Computed values

Within PBEsol ΔSCF on r2SCAN+rVV10 geometries, an F atom (bonded to Si) of intact adsorbed SiF4 on hydroxylated monoclinic ZrO2(-111), with 4.5 bridging OH per nm² (coverage 0.75 per nm²) (remark: not checked against measurements; a bond of the surface opens) is found to have a F 1s XPS chemical shift referenced to the F atom bonded to Si in the free SiF$_{4}$ molecule of -4.42 eV.